Computed values

Calculations on gaseous SiF3(OCH2CF3) (name: trifluoro(2,2,2-trifluoroethoxy)silane) with binary-encounter-Bethe (BEB) theory on G0W0 levels//ωB97X-D3(BJ) (remark: not checked against measurements) yield a total electron ionization cross section at 15 eV of 0.157 Å², a total electron ionization cross section at 20 eV of 1.64 Å², a total electron ionization cross section at 30 eV of 5.92 Å², a total electron ionization cross section at 50 eV of 10.8 Å², a total electron ionization cross section at 70 eV of 12.9 Å² and a total electron ionization cross section at 100 eV of 13.9 Å².

Calculations on gaseous GeCl(OH)3 (name: chlorotrihydroxygermane) with binary-encounter-Bethe (BEB) theory on G0W0 levels//ωB97X-D3(BJ) (remark: not checked against measurements) yield a total electron ionization cross section at 15 eV of 0.953 Å², a total electron ionization cross section at 20 eV of 3.34 Å², a total electron ionization cross section at 30 eV of 7.10 Å², a total electron ionization cross section at 50 eV of 10.6 Å², a total electron ionization cross section at 70 eV of 11.6 Å² and a total electron ionization cross section at 100 eV of 11.7 Å².

Calculations on gaseous GaF3(NHMe2) (name: (dimethylamine)trifluorogallium) with binary-encounter-Bethe (BEB) theory on G0W0 levels//ωB97X-D3(BJ) (remark: not checked against measurements) yield a total electron ionization cross section at 15 eV of 0.380 Å², a total electron ionization cross section at 20 eV of 2.84 Å², a total electron ionization cross section at 30 eV of 7.25 Å², a total electron ionization cross section at 50 eV of 11.8 Å², a total electron ionization cross section at 70 eV of 13.5 Å² and a total electron ionization cross section at 100 eV of 14.0 Å².

With binary-encounter-Bethe (BEB) theory on Hartree-Fock orbitals with an ωB97M-V threshold, we obtain for gaseous TaF5(CO) (name: carbonylpentafluorotantalum) (remark: not checked against measurements; its ionization threshold is unsure) a total electron ionization cross section at 15 eV of 0.0166 Å² and a total electron ionization cross section at 20 eV of 0.517 Å².

With binary-encounter-Bethe (BEB) theory on G0W0 levels//ωB97X-D3(BJ), we obtain for gaseous NHF (name: fluorohydridonitrogen) (remark: not checked against measurements) a total electron ionization cross section at 15 eV of 0.163 Å², a total electron ionization cross section at 20 eV of 0.620 Å², a total electron ionization cross section at 30 eV of 1.64 Å², a total electron ionization cross section at 50 eV of 2.75 Å², a total electron ionization cross section at 70 eV of 3.19 Å² and a total electron ionization cross section at 100 eV of 3.36 Å².

With binary-encounter-Bethe (BEB) theory on G0W0 levels//ωB97X-D3(BJ), we obtain for gaseous BeCl2 (name: beryllium dichloride) (remark: not checked against measurements) a total electron ionization cross section at 15 eV of 0.885 Å², a total electron ionization cross section at 20 eV of 3.07 Å², a total electron ionization cross section at 30 eV of 5.84 Å², a total electron ionization cross section at 50 eV of 7.94 Å², a total electron ionization cross section at 70 eV of 8.24 Å² and a total electron ionization cross section at 100 eV of 7.84 Å².